Task: estimate the mBEEF result for Sc5InGaN7 in R3m, rhombohedral (remark: doubtful: it includes the strain energy of another functional's geometry).
Answer: formation energy -1.46 eV per atom